According to PBEsol, tetragonal SnVZr in I4/mmm has a lowest zone-center optical phonon frequency (negative if imaginary) of 94.52 cm⁻¹.
According to PET-MAD-S 1.6+D3(BJ) (machine-learned potential), cubic SrBaSi in F-43m has an aggregate compressional wave velocity VP of 3.651 km s⁻¹, a polycrystalline transverse sound velocity of 1.990 km s⁻¹ and a Debye characteristic temperature from elastic data of 195.1 K.
In experiments on Mg2SiO4 (forsterite, Pnma) at ambient pressure, the size of the birefringence is 0.035 (at 589 nm). In experiments on Mg2SiO4 (olivine) at ambient pressure, the refractive index is 1.651 (at 589 nm, mean index). According to r2SCAN, tetragonal Mg2SiO4 (dimagnesium silicate) in I-42d (at 1.5 GPa) has a lowest zone-center optical phonon frequency (negative if imaginary) of 131.1 cm⁻¹, an average high-frequency dielectric constant of 2.673, a long-wavelength index of refraction (isotropic average) of 1.635 and a signed birefringence (nε − nω) of -0.014.
According to HISS, monoclinic InCdCuS3 in Cm has an electron effective mass of 0.18 mₑ.
Experimentally, MgMoO4 (C2/m) at ambient pressure has a static permittivity of 7.07 (ceramic, microwave frequency). According to r²SCAN+D3(BJ), wolframite-type MgMoO4 in P2/c (at 6 GPa) has a static dielectric constant κ of 13.6.
According to HSE06, 2H-CuAlO2 in P63/mmc has a calculated min. direct gap of 4.111 eV.
At the DD-r²SCANH level, orthorhombic Mg3Rb2SiAs4 in C222 shows a calculated E_gap of 2.11 eV.
According to optB88-vdW, beta-niobium hemicarbide has a density of states N(E) averaged over approximately EF ± 0.4 eV of 0.519 states/eV per atom.
According to HLE17, TiIrRuGe in I-4m2 has a density of states N(E) averaged over approximately EF ± 0.2 eV of 0.325 states/eV per atom and an avg. Fermi velocity vF of 5.561 10⁵ m/s.
According to PBEsol, MgPb4S4Se in C2/m has an electron effective mass of 0.21 mₑ.
According to DD-r²SCANH, monoclinic SnTiSr2O6 in C2/m has a calculated E_gap of 5.65 eV.
According to PBEsol, TiIrRhIn in I-4m2 (+1% biaxial strain in the (001) plane, other dimensions held) (remark: without LO-TO splitting) has a maximum zone-center phonon frequency (no LO-TO splitting) of 230 cm⁻¹.